{"compound": "SnSiO4", "space_group": "Pc", "system": "(010)-oriented surface, 16.0 Å thin film", "method": "HSE06@PBE", "ionization energy [eV]": 9.65}
{"compound": "MgZnO2", "space_group": "R-3m", "system": "(11-20)-oriented surface, 7.6 Å thin film", "method": "DFT-PBE", "ionization energy [eV]": 4.72}
{"compound": "rh-indium oxide", "system": "(0001)-oriented surface, 4.8 Å thin film", "measured": "In2O3 (Ia-3): ionisation energy 8.15 eV", "method": "DFT-PBE", "ionization energy [eV]": 5.64}
{"compound": "In4Te2SeS", "space_group": "Pm", "system": "two-dimensional structure, 1 ML", "method": "HSE06@PBE", "remark": "doubtful", "ionization energy [eV]": 5.52}
{"compound": "CaC2-II", "space_group": "C2/c", "system": "(010) surface, 4.1 Å film", "method": "DFT-r2SCAN", "ionization energy [eV]": 6.15}
{"compound": "magnesium sulfide", "system": "(001)-cut slab, ca. 10 Å thick, outermost magnesium exchanged for calcium", "method": "PBE+D3(BJ)", "ionization energy [eV]": 4.66}
{"compound": "bismuth sulfide", "space_group": "R-3m", "system": "two-dimensional structure, number of layers: 2", "method": "HSE03", "ionization energy [eV]": 6.38}
{"compound": "portlandite (CaH2O2)", "system": "two-dimensional structure, number of layers: 2", "method": "revPBE+D3(BJ)", "ionization energy [eV]": 4.74}
{"compound": "zincblende gallium antimonide", "system": "(110)-oriented surface, 13.0 Å thin film", "measured": "ionisation energy 4.76 eV (single crystal, (110) face, photoelectric threshold)", "method": "DFT-PBEsol", "ionization energy [eV]": 4.48}
{"compound": "β-gallium oxide", "system": "(100)-oriented surface, 6.0 Å thin film", "method": "optB88-vdW", "ionization energy [eV]": 7.29}
{"compound": "boron nitride", "system": "(110)-cut slab, thickness: approx. 9 Å", "method": "DFT-PBE", "ionization energy [eV]": 6.65}
{"compound": "t-zirconia", "system": "(100)-oriented surface, 9.0 Å thin film", "method": "HSE06@PBE", "ionization energy [eV]": 6.25}
{"compound": "cinnabar-type cadmium telluride", "system": "(10-10)-oriented surface, 13.1 Å thin film", "measured": "CdTe (F-43m): ionisation energy 5.7 eV", "method": "PBE+D3(BJ)", "ionization energy [eV]": 4.52}
{"compound": "2H-tungsten ditelluride", "system": "two-dimensional structure, 1 ML", "method": "optB86b-vdW", "ionization energy [eV]": 4.86}
{"compound": "orthorhombic magnesium silicon nitride", "space_group": "Pna21", "system": "(100)-oriented surface, 7.9 Å thin film", "method": "DFT-PBEsol", "ionization energy [eV]": 4.85}
{"compound": "GeO", "space_group": "P4/nmm", "system": "sheet, 2 layers", "method": "r2SCAN+rVV10", "ionization energy [eV]": 5.20}